Simulation summary

1. free-standing (010) slab of polar orthorhombic (Pca21) Hf₀.₅Zr₀.₅O₂ with 8 cation layers, P ∥ c, alternating Hf/Zr planes, unpassivated: r²SCAN+rVV10 (remark: not checked against measurements) mean cation Bader charge in cation layer 1 (counted from the surface, mean of both faces) 2.57 e, mean cation Bader charge in cation layer 2 (counted from the surface, mean of both faces) 2.66 e, mean cation Bader charge in cation layer 3 (counted from the surface, mean of both faces) 2.67 e, mean cation Bader charge in cation layer 4 (counted from the surface, mean of both faces) 2.67 e
2. a free-standing (010) film of 8 cation layers cut from monoclinic (P21/c) ZrO2, bare: r²SCAN+rVV10 (remark: not checked against measurements) mean cation Bader charge in cation layer 1 (counted from the surface, mean of both faces) 2.62 e, mean cation Bader charge in cation layer 2 (counted from the surface, mean of both faces) 2.66 e, mean cation Bader charge in cation layer 3 (counted from the surface, mean of both faces) 2.67 e, mean cation Bader charge in cation layer 4 (counted from the surface, mean of both faces) 2.67 e
3. freestanding HfO₂ membrane with (101) faces and 5 cation layers, derived from the tetragonal P42/nmc polymorph, Miller indices refer to a 3.6 × 3.6 × 5.2 Å cell, 1 O per 45 Å² cell on each surface replaced by 2 F each: r²SCAN+rVV10 (remark: not checked against measurements; it may have no barrier to the lower form; only metastable) mean cation Bader charge in cation layer 1 (counted from the surface, mean of both faces) 2.67 e, mean cation Bader charge in cation layer 2 (counted from the surface, mean of both faces) 2.67 e, mean cation Bader charge in cation layer 3 (counted from the surface, mean of both faces) 2.68 e
4. unsupported (100) nanosheet of 4 cation layers taken from the θ polymorph of Al₂O₃ (C2/m), indices in the a, b, c = 11.8, 2.9, 5.6 Å setting, adsorbate-free: r²SCAN+rVV10 (remark: not checked against measurements) mean cation Bader charge in cation layer 1 (counted from the surface, mean of both faces) 2.50 e, mean cation Bader charge in cation layer 2 (counted from the surface, mean of both faces) 2.51 e